DFT results

rev-vdW-DF2 run on CH3C(C)C(CH)O adsorbed on Ru(0001) (remark: this method missed its lab check) finished: E_f [CH4(g)/H2O(g)/H2(g) reference] = 4.47 eV
rev-vdW-DF2 run on Ta(CH3OH)(NH) on N-terminated ε-TaN(10-11) (remark: this method missed its lab check) finished: E_f [Ta(s)/CH4(g)/H2O(g)/NH3(g)/H2(g) references] = -0.72 eV
r2SCAN meta-GGA run on F_i in amorphous InGaZnO4 generated with a cooling rate of 270 K/ps, site occupied as fluoride at defect charge -1, F bound 1.98 Å from Ga and 2.18 Å from In, electron chemical potential at the CBM, ½F2 reference state (remark: a learned potential made the glass; not checked against measurements; one site in one model) finished: formation energy at charge -1 = -3.30 eV
RPBE//rev-vdW-DF2 run on SiHF2/CoSi(100) with mixed Co/Si termination (remark: the same calculation in rev-vdW-DF2 missed its lab check) finished: E_f [HF(g)/SiH4(g)/H2(g) reference] = -2.80 eV
r2SCAN meta-GGA run on nitrogen substituting for oxygen in amorphous indium zinc oxide with In:Zn = 1:5, fourfold oxygen site, Zn–O bonds of 1.93, 1.99, 2.04 and 2.07 Å before substitution, ε_F at the CBM, ½N2 and ½O2 as references (remark: a learned potential made the glass; not checked against measurements, and a related check on crystals missed; one site in one model; in a larger cell the conduction band may take its electrons) finished: formation energy at charge +1 = 4.88 eV, formation energy at charge -1 = 4.61 eV
r²SCAN+rVV10//rev-vdW-DF2 run on Si2 adsorbed on Si-terminated CoSi2(111) (remark: the same calculation in rev-vdW-DF2 missed its lab check) finished: formation energy relative to SiH4(g) and H2(g) = -0.22 eV
r2SCAN meta-GGA run on intact N2 molecule in the interstitial space of amorphous In–Ga–Zn oxide (In/Ga/Zn = 3/1/2), next to a void, where at charge 0 it settles as molecular N2, one N forming a 2.27 Å bond to Zn and the other lacking metal bonds, Fermi level at the bottom of the conduction band, N2 gas as the reference state (remark: a learned potential made the glass; not checked against measurements; without dispersion; one site in one model) finished: formation energy at charge 0 = 0.99 eV
optB88-vdW//rev-vdW-DF2 run on Al(iPr-amd)Cl adsorbed on Al/Ni-terminated NiAl(110), iPr-amd: N,N'-diisopropylacetamidinate (remark: the same calculation in rev-vdW-DF2 missed its lab check) finished: E_f [Al(s)/CH4(g)/NH3(g)/HCl(g)/H2(g) references] = 2.44 eV
HSE06 hybrid DFT run on near-interfacial V_O in an amorphous ZrO2/Al2O3 bilayer, both layers amorphous, 5.6 Å into the amorphous ZrO2 from interface 2, site bonded to 3 Zr, E_F at the VBM of amorphous ZrO2, vs. O2 molecules (remark: one site in one model; not checked against measurements) finished: formation energy of the defect with charge q = 0 = 6.05 eV
optB88-vdW//rev-vdW-DF2 run on Ir(111) with adsorbed Ir(C2H5)(CO)3 (remark: the same calculation in rev-vdW-DF2 missed its lab check; a ligand is bound by another atom than usual; some starts fell apart, so it may be short-lived) finished: ΔE_form (ref. Ir(s), CH4(g), H2O(g), H2(g)) = 4.35 eV
HSE06 hybrid DFT run on hydrogen interstitial close to the amorphous HfO2/amorphous InGa3Zn2O8 interface, 0.9 Å into the amorphous InGa3Zn2O8 from interface 1, bonded to 1 O at charge +1, bonded to 1 O at charge -1, Fermi level at the VBM of amorphous InGa3Zn2O8, against H2 molecules (remark: one site in one model; includes a wider rearrangement of the stack; the H stays a proton, with its electrons on the stack's own atoms; not checked against measurements) finished: formation energy of the defect with charge q = 0 = 1.50 eV, formation energy of the defect with charge q = -1 = 4.29 eV
rev-vdW-DF2 run on SiF2CH3 adsorbed on the (110) facet of Mo5Si3 with Si as the terminating layer (remark: this method missed its lab check) finished: ΔE_f [CH4(g)/SiH4(g)/HF(g)/H2(g) reference] = -3.18 eV
RPBE//rev-vdW-DF2 run on MoCl2 on Mo(110) with 7.1 preadsorbed N atoms per nm², slab cell with a surface area of 1.12 nm² (remark: the same calculation in rev-vdW-DF2 missed its lab check on clean surfaces; the layer rearranges into a higher form than its reference, and a lower one may exist) finished: E_f [reference phases: Mo(s), HCl(g), H2(g)] = -1.37 eV, change in adsorption energy relative to the clean surface (positive = weaker binding) = 0.82 eV
rev-vdW-DF2 run on CH3CCHC(CH3)O adsorbed on Al-terminated RuAl(100) (remark: this method missed its lab check) finished: E_f [CH4(g)/H2O(g)/H2(g) reference] = 3.81 eV
HISS run on fluorine interstitial (F_i) in amorphous Ga-Zn oxide with Ga:Zn = 1:5, fluoride site at q = -1, bond lengths F–Ga 1.99 Å, F–Zn 2.05 and 2.27 Å, Fermi level at the CBM, relative to ½F2 (remark: a learned potential made the glass; not checked against measurements; one site in one model) finished: formation energy at charge -1 = -4.10 eV
optB88-vdW//rev-vdW-DF2 run on Al(CH3) adsorbed on Co(0001) (remark: the same calculation in rev-vdW-DF2 missed its lab check) finished: E_f [reference phases: Al(s), CH4(g), H2(g)] = -0.75 eV
optB88-vdW//rev-vdW-DF2 run on Ir(cod) adsorbed on Si-terminated IrSi(011) (axes b < a < c), cod: 1,5-cyclooctadiene (remark: the same calculation in rev-vdW-DF2 missed its lab check) finished: E_f [reference phases: Ir(s), CH4(g), H2(g)] = 6.12 eV
optB88-vdW//rev-vdW-DF2 run on cyclo[CH2CH2CH2CH2CH]* on Si-terminated tetragonal MoSi2(112) (remark: the same calculation in rev-vdW-DF2 missed its lab check) finished: formation energy relative to CH4(g) and H2(g) = 2.69 eV
HSE06 hybrid DFT run on chlorine substituting for oxygen in amorphous indium zinc oxide with In:Zn = 1:3, site: O, original neighbors: In 2.08 Å, In 2.11 Å, Zn 2.15 Å, In 2.35 Å, Fermi level: CBM, reference states: ½Cl2 and ½O2 (remark: a learned potential made the glass; not checked against measurements; one site in one model; in a larger cell the conduction band may take its electrons) finished: formation energy at charge -1 = 4.52 eV
r2SCAN meta-GGA run on nitrogen vacancy near the Si3N4/Si(001) interface, 0.2 Å inside amorphous Si3N4 from interface 2, site with 3 bonds to Si, E_F set at E_V of Si, exchange with N2 molecules (remark: one site in one model; not checked against measurements) finished: formation energy of the defect with charge q = +3 = 2.96 eV, formation energy of the defect with charge q = +2 = 2.80 eV, formation energy of the defect with charge q = 0 = 2.88 eV, formation energy of the defect with charge q = -1 = 3.38 eV
HISS run on H_i in the interfacial region of Si2N2O on Si(001), 4.3 Å into the amorphous Si2N2O from interface 2, bonded to 1 N at charge +1, bonded to 2 Si at charge -1, Fermi level at the VBM of Si, against H2 molecules (remark: one site in one model; not checked against measurements) finished: formation energy of the defect with charge q = +1 = -0.49 eV
DD-PBE0 run on a-In-Ga-Zn-O (In:Ga:Zn = 2:3:1) containing an F_i defect, site occupied as fluoride at defect charge -1, F bound 2.08 Å from Ga and 2.12 Å from In, electron chemical potential at the CBM, ½F2 reference state (remark: a learned potential made the glass; not checked against measurements; one site in one model) finished: formation energy at charge -1 = -3.98 eV
optB88-vdW//rev-vdW-DF2 run on NiO(CH2CHCH2) adsorbed on Ni(111) (remark: the same calculation in rev-vdW-DF2 missed its lab check) finished: ΔE_form (ref. Ni(s), CH4(g), H2O(g), H2(g)) = 2.75 eV
HSE06 hybrid DFT run on interstitial O in amorphous In-Ga-Zn oxide (In:Ga:Zn = 4:1:1), mean over 3 sites with 3 In around the defect's anion, Fermi level at the conduction band minimum, against ½O2 (remark: a learned potential made the glass; not checked against measurements, and a related check on crystals missed) finished: formation energy at charge -2 = -0.80 eV
rev-vdW-DF2 run on Ru(acac)(CO)2 adsorbed on Ru/Si-terminated CsCl-type RuSi(110), acac: acetylacetonate (remark: this method missed its lab check) finished: ΔE_form (ref. Ru(s), CH4(g), H2O(g), H2(g)) = 7.22 eV
RPBE//rev-vdW-DF2 run on CCHCHCHC surface species on C54-TiSi2(131) with Si and Ti in the outermost layer (axis lengths a < b < c) (remark: the same calculation in rev-vdW-DF2 missed its lab check) finished: formation energy relative to CH4(g) and H2(g) = 6.68 eV
rev-vdW-DF2 run on PO adsorbed on the (10-12) facet of TaSi2 with Si as the terminating layer (remark: this method missed its lab check; some starts fell apart, so it may be short-lived) finished: E_f [H2O(g)/PH3(g)/H2(g) reference] = -1.29 eV
optB88-vdW//rev-vdW-DF2 run on Al(CH3CH(CH2)CH3)(Me-amd) adsorbed on Al/Ir-terminated IrAl(110), Me-amd: N,N'-dimethylacetamidinate (remark: the same calculation in rev-vdW-DF2 missed its lab check) finished: ΔE_form (ref. Al(s), CH4(g), NH3(g), H2(g)) = 3.09 eV
RPBE on r²SCAN geometries run on a vacancy of Ti in amorphous Ru50Ti50, mean over sites (remark: not checked against measurements; a learned potential made the glass; only 1 site gave a value; sites were chosen for an easy hop of the host's atom) finished: E_vac^f (reference: elemental bulk Ti) = 2.06 eV
r²SCAN+rVV10//rev-vdW-DF2 run on surface-bound PF on PtSi (011) in the b < a < c axis setting, Si-terminated (remark: the same calculation in rev-vdW-DF2 missed its lab check) finished: E_f [HF(g)/PH3(g)/H2(g) reference] = -0.75 eV
rev-vdW-DF2 run on cyclo-C(O)CH2CH2CHCHCH2CH2CH adsorbed on Cu(111) (remark: this method missed its lab check) finished: E_f [H2O(g)/CH4(g)/H2(g) reference] = 8.09 eV
HISS run on a-In-Ga-Zn-O (In:Ga:Zn = 1:1:2) containing an F_i defect, fluoride site at q = -1, bond lengths F–Zn 2.10 Å, F–In 2.20 and 2.44 Å, Fermi level at the CBM, relative to ½F2 (remark: a learned potential made the glass; not checked against measurements; one site in one model) finished: formation energy at charge -1 = -4.01 eV